DFT results

A surface Al atom (bonded to 6 Ru and 3 Al, and to Ru of the adsorbate; 0.1 Å below the adsorbate-free surface's top heavy atom; one of 2 alike) beside intact adsorbed (2,4-dimethylpentadienyl)(ethylcyclopentadienyl)ruthenium on RuAl(110) (clean surface) (coverage 1.00 per nm²) was studied in r2SCAN+rVV10 (remark: partly dissociated, with a bond stretched by over 18%), where its minimum Al–Ru bond length equals 2.48 angstrom, its longest Al-Ru bond distance equals 2.66 angstrom, its shortest Al–Al bond length equals 2.88 angstrom, its maximum Al–Al bond length equals 2.92 angstrom and its Al–Ru bond length to the adsorbate equals 2.55 angstrom.